Calculated properties

We ran r2SCAN on Ti on Hf's site in HfO2 (space group Pca21) (net spin 2 μB at charge +2 and 1 μB at charge +1) (remark: the same atoms are lower as another defect; one charge would lose its carrier to a band; such values missed their lab check) and found that its effective harmonic phonon energy of the q = +2 potential energy curve in the +2/+1 configuration coordinate diagram is 21 meV, its structural relaxation energy of the q = +1 state from the atomic positions of the q = +2 state is 0.95 eV, its electron–phonon coupling strength (Huang–Rhys factor) in charge state +1, from the geometry of charge state +2 is 27, its effective harmonic phonon energy of the q = +1 potential energy curve in the +2/+1 configuration coordinate diagram is 28 meV and its luminescence band width at 0 K for capture of an electron by the defect with charge +2 is 0.46 eV.
When a zinc–oxygen divacancy in monoclinic GaInO4Zn (space group P2/m) (cation-ordered model, O sublattice site surrounded by 2 Ga + 2 Zn at 1.99 Å on average, spin moment 0 μB at charge +2 and 1 μB at charge +1, higher-energy local minimum at charge +2) is calculated with HSE06 (remark: may be a broken-symmetry spin state; one charge is never the lowest (negative U); such values missed their lab check), the effective harmonic phonon energy of the q = +2 potential energy curve in the +2/+1 configuration coordinate diagram is 23 meV, the structural relaxation energy of the q = +1 state from the atomic positions of the q = +2 state is 1.13 eV, the electron–phonon coupling strength (Huang–Rhys factor) in charge state +1, from the geometry of charge state +2 is 36, the effective harmonic phonon energy of the q = +1 potential energy curve in the +2/+1 configuration coordinate diagram is 27 meV and the luminescence band width at 0 K for capture of an electron by the defect with charge +2 is 0.38 eV.